Crystal  Space group  System  Functional  Remark  Result
an adlayer of SiCl on Rh(111)  -  1.01 nm² cell  rev-vdW-DF2  -  WF at 7.9 per nm² 4.98 eV; mean Bader partial charge summed over each adsorbate, at 7.9 adsorbates per square nanometer 0.81 e; WF at 8.9 per nm² 4.93 eV; mean Bader partial charge summed over each adsorbate, at 8.9 adsorbates per square nanometer 0.81 e; WF at 9.9 per nm² 4.73 eV; mean Bader partial charge summed over each adsorbate, at 9.9 adsorbates per square nanometer 0.80 e
pseudomorphic Co film on Cu(111)  -  2 ML thick  r2SCAN+rVV10  -  work function Φ 5.02 eV; d$_{min}$ between first-ML atoms and substrate Cu 2.54 Å; mean Bader charge per first-layer atom 0.05 e; unsigned Hirshfeld spin moment per atom in the outermost layer 1.82 μ_B; ε$_{d}$ − E$_{F}$ (top layer) -1.66 eV
pseudomorphic Fe film on Rh(110)  -  1 ML film  r2SCAN+rVV10  the slab's magnetism may be an artefact  work function Φ 4.10 eV; d$_{min}$ between first-ML atoms and substrate Rh 2.48 Å; mean Bader charge per first-layer atom 0.52 e; unsigned Hirshfeld spin moment per atom in the outermost layer 3.46 μ_B; ε$_{d}$ − E$_{F}$ (top layer) -1.80 eV
adlayer of OH on Si-terminated PtSi(011) (axes b < a < c)  -  A = 1.58 nm²  rev-vdW-DF2  -  WF at 0.6 per nm² 4.99 eV; mean Bader partial charge summed over each adsorbate, at 0.6 adsorbates per square nanometer -0.79 e; WF at 5.1 per nm² 4.49 eV; mean Bader partial charge summed over each adsorbate, at 5.1 adsorbates per square nanometer -0.80 e
Me-amd/Cu(111) adlayer system  -  1.41 nm² cell, Me-amd: N,N'-dimethylacetamidinate  rev-vdW-DF2  -  WF at 0.7 per nm² 4.21 eV; mean Bader partial charge summed over each adsorbate, at 0.7 adsorbates per square nanometer -0.42 e; WF at 1.4 per nm² 3.61 eV; mean Bader partial charge summed over each adsorbate, at 1.4 adsorbates per square nanometer -0.47 e; WF at 2.1 per nm² 3.35 eV; mean Bader partial charge summed over each adsorbate, at 2.1 adsorbates per square nanometer -0.49 e
SiH$_{3}$ adlayer on the Si-terminated WSi$_{2}$(112) surface (tetragonal phase)  -  A = 1.24 nm²  rev-vdW-DF2  the surface itself rearranges  WF at 8.0 per nm² 4.88 eV; mean Bader partial charge summed over each adsorbate, at 8.0 adsorbates per square nanometer -0.03 e
pseudomorphic Zn film on Cu(100)  -  3 ML thick  r2SCAN+rVV10  -  work function Φ 4.54 eV; d$_{min}$ between first-ML atoms and substrate Cu 2.58 Å; mean Bader charge per first-layer atom 0.07 e; unsigned Hirshfeld spin moment per atom in the outermost layer 0.00 μ_B
tantalum film strained to the in-plane lattice constant of bare, titanium-terminated TiN(111)  -  2 ML thick  r2SCAN+rVV10  the slab's magnetism may be an artefact  work function Φ 4.89 eV; d$_{min}$ between first-ML atoms and substrate Ti 2.86 Å; mean Bader charge per first-layer atom -0.26 e; unsigned Hirshfeld spin moment per atom in the outermost layer 0.14 μ_B; ε$_{d}$ − E$_{F}$ (top layer) 1.22 eV
an adlayer of SiH3 on Si-terminated C49-TiSi2(021) (axes a < c < b)  -  1.36 nm² cell  rev-vdW-DF2  the surface itself rearranges; at best metastable in rev-vdW-DF2  WF at 11.1 per nm² 4.82 eV; mean Bader partial charge summed over each adsorbate, at 11.1 adsorbates per square nanometer -0.11 e
an adlayer of atomic O on Si-terminated IrSi(011) (axes b < a < c)  -  1.57 nm² cell  rev-vdW-DF2  the surface itself rearranges; may be far too high, as forms that rebuild the surface were set aside  WF at 14.0 per nm² 6.44 eV; mean Bader partial charge summed over each adsorbate, at 14.0 adsorbates per square nanometer -1.36 e; WF at 14.6 per nm² 6.53 eV; mean Bader partial charge summed over each adsorbate, at 14.6 adsorbates per square nanometer -1.35 e
In adatom on suspended graphene containing a divacancy (DV)  -  adsorption configuration, supercell of 70 atoms excluding the adatom  r2SCAN+rVV10  -  work function on the adatom side of the sheet 4.21 eV
(CH$_{3}$)$_{3}$CN-covered Mo/Si-terminated tetragonal MoSi$_{2}$(110)  -  A = 1.25 nm²  rev-vdW-DF2  a forced packing, past saturation  WF at 4.0 per nm² 3.01 eV; mean Bader partial charge summed over each adsorbate, at 4.0 adsorbates per square nanometer -1.08 e
pentane-2,4-dionate on the Ru(10-11) surface  -  1.59 nm² cell, acac: acetylacetonate  rev-vdW-DF2  a forced packing, past saturation  WF at 4.4 per nm² 3.23 eV; mean Bader partial charge summed over each adsorbate, at 4.4 adsorbates per square nanometer -0.73 e
ZrN (zirconium nitride)  Fm-3m  freestanding 1.72 nm (111) film, atomic layers: 13, termination: Zr on both faces  r²SCAN  this method missed its lab check on elements' work functions; magnetic here, unlike the bulk, perhaps spuriously  work function 4.25 eV
single Nb atom on freestanding pristine monolayer TaS$_{2}$ in the 1H phase  -  adsorption configuration, supercell of 48 atoms excluding the adatom  rev-vdW-DF2  -  work function on the adatom side of the sheet 5.25 eV
WC (tungsten carbide)  P-6m2  freestanding 4.97 nm (0001) film, atomic layers: 35, termination: W on both faces  RPBE on rescaled r2SCAN geometries  this method missed its lab check on elements' work functions  work function 4.86 eV
Pd(110) slab, initially bare, with Cl surface coverage of 9.3 atoms per square nanometre  -  cell area 0.86 nm²  rev-vdW-DF2//r2SCAN+rVV10  a rebuilt layer, which a real surface needn't reach; its electronic state is in doubt; r2SCAN+rVV10 missed its lab check on level shifts; r2SCAN+rVV10's magnetism here may be an artefact  work function Φ 6.09 eV; shift in work function (ΔΦ) caused by the surface modification 1.05 eV
pseudomorphic Au film on Ru(0001)  -  3 ML thick  r2SCAN+rVV10  -  work function Φ 5.50 eV; d$_{min}$ between first-ML atoms and substrate Ru 2.88 Å; mean Bader charge per first-layer atom -0.09 e; unsigned Hirshfeld spin moment per atom in the outermost layer 0.00 μ_B; ε$_{d}$ − E$_{F}$ (top layer) -3.83 eV
pseudomorphic Ir film on Pd(111)  -  2 ML thick  r2SCAN+rVV10  the program warned about an electronic state; the slab's magnetism may be an artefact  work function Φ 5.63 eV; d$_{min}$ between first-ML atoms and substrate Pd 2.72 Å; mean Bader charge per first-layer atom 0.06 e; unsigned Hirshfeld spin moment per atom in the outermost layer 0.06 μ_B; ε$_{d}$ − E$_{F}$ (top layer) -2.36 eV
initially bare Au(100), after adsorbing 11.9 Br per nm²  -  1.34 nm² cell  rev-vdW-DF2//r2SCAN+rVV10  a rebuilt layer, which a real surface needn't reach; r2SCAN+rVV10 missed its lab check on level shifts  work function Φ 6.15 eV; shift in work function (ΔΦ) caused by the surface modification 0.84 eV
Co  Fm-3m  free-standing 0.56 nm diameter [111] nanowire, 14 atoms per repeat  r2SCAN on rescaled PBEsol geometries  this method missed its lab check on elements' work functions  work function 4.15 eV
Ir  Fm-3m  free-standing 0.67 nm thick (111) film, 3 atomic layers, with 7.8 N atoms/nm² adsorbed in an ordered layer on the top face  PBEsol on rescaled r2SCAN geometries  this method missed its lab check on elements' work functions  (Φ$_{top}$ + Φ$_{bottom}$)/2 5.90 eV
rhodium film strained to the in-plane lattice constant of bare, titanium-terminated TiN(111)  -  3 ML thick  r2SCAN+rVV10  the slab's magnetism may be an artefact  work function Φ 4.65 eV; d$_{min}$ between first-ML atoms and substrate Ti 2.61 Å; mean Bader charge per first-layer atom -0.69 e; unsigned Hirshfeld spin moment per atom in the outermost layer 1.45 μ_B; ε$_{d}$ − E$_{F}$ (top layer) -1.64 eV
SiF-covered Mo(110)  -  A = 1.12 nm²  rev-vdW-DF2  -  WF at 0.9 per nm² 5.19 eV; mean Bader partial charge summed over each adsorbate, at 0.9 adsorbates per square nanometer -0.34 e; WF at 3.6 per nm² 6.09 eV; mean Bader partial charge summed over each adsorbate, at 3.6 adsorbates per square nanometer -0.30 e; WF at 7.1 per nm² 6.25 eV; mean Bader partial charge summed over each adsorbate, at 7.1 adsorbates per square nanometer -0.17 e